First-principles data

We ran r2SCAN meta-GGA on SrYMg4 (F-43m) and found that its electronic density of states at the Fermi level N(EF) is 0.64 per eV per atom. When Sr4Cu3Ga (Pmm2) is calculated with r2SCAN meta-GGA, the electronic density of states at the Fermi level N(EF) is 0.73 per eV per atom. When Ti2CoIr9 (P4/mmm) is calculated with r2SCAN meta-GGA, the electronic density of states at the Fermi level N(EF) is 0.66 per eV per atom. When Co2MnS4 (P4_122) is calculated with r2SCAN meta-GGA, the electronic density of states at the Fermi level N(EF) is 0.32 per eV per atom. We ran r2SCAN meta-GGA on Ta3SiC (Cmcm) and found that its electronic density of states at the Fermi level N(EF) is 0.40 per eV per atom. We ran r2SCAN meta-GGA on Zr2Co2Zn3 (C2/m) and found that its electronic density of states at the Fermi level N(EF) is 0.53 per eV per atom. When TaMoB2 (Amm2) is calculated with r2SCAN meta-GGA, the electronic density of states at the Fermi level N(EF) is 0.37 per eV per atom. We ran r2SCAN meta-GGA on HfMnAs2 (P-6m2) and found that its electronic density of states at the Fermi level N(EF) is 0.48 per eV per atom. When Rh2Pt5Cu2 (C2/m) is calculated with r2SCAN meta-GGA, the electronic density of states at the Fermi level N(EF) is 1.17 per eV per atom. We ran r2SCAN meta-GGA on Sc2NiPdGa4 (Amm2) and found that its electronic density of states at the Fermi level N(EF) is 0.39 per eV per atom. We ran r2SCAN+U on Ce4RhBr5 (C2/m) and found that its electronic density of states at the Fermi level N(EF) is 0.31 per eV per atom. We ran r2SCAN meta-GGA on Co2ZrAl (Fm-3m) and found that its electronic density of states at the Fermi level N(EF) is 0.24 per eV per atom. We ran r2SCAN meta-GGA on La2CoGa10 (I4/mmm) and found that its electronic density of states at the Fermi level N(EF) is 0.28 per eV per atom. When Ba2PdAg3 (Fmmm) is calculated with r2SCAN meta-GGA, the electronic density of states at the Fermi level N(EF) is 0.38 per eV per atom. When La2Ni3Sb4 (P-4m2) is calculated with r2SCAN meta-GGA, the electronic density of states at the Fermi level N(EF) is 0.44 per eV per atom. We ran r2SCAN meta-GGA on YRhIrGe2 (P4/nmm) and found that its electronic density of states at the Fermi level N(EF) is 0.52 per eV per atom. When Y3Ag2Ga9 (Immm) is calculated with r2SCAN meta-GGA, the electronic density of states at the Fermi level N(EF) is 0.41 per eV per atom. When ScCoGa2 (Pnma) is calculated with r2SCAN meta-GGA, the electronic density of states at the Fermi level N(EF) is 0.60 per eV per atom. When SrHf3As4 (P6_3/mmc) is calculated with r2SCAN meta-GGA, the electronic density of states at the Fermi level N(EF) is 0.29 per eV per atom. We ran r2SCAN meta-GGA on ordered Hf0.8Ti0.2N (I4/m) and found that its electronic density of states at the Fermi level N(EF) is 0.30 per eV per atom. When ZrTi5 (P-62m) is calculated with r2SCAN meta-GGA, the electronic density of states at the Fermi level N(EF) is 0.93 per eV per atom. When TiFe2Pd6 (Fmmm) is calculated with r2SCAN meta-GGA, the electronic density of states at the Fermi level N(EF) is 0.50 per eV per atom. We ran r2SCAN meta-GGA on VCo2Ni8 (C2/m) and found that its electronic density of states at the Fermi level N(EF) is 0.88 per eV per atom. When Ca12Ag6Ga (Im-3) is calculated with r2SCAN meta-GGA, the electronic density of states at the Fermi level N(EF) is 0.78 per eV per atom.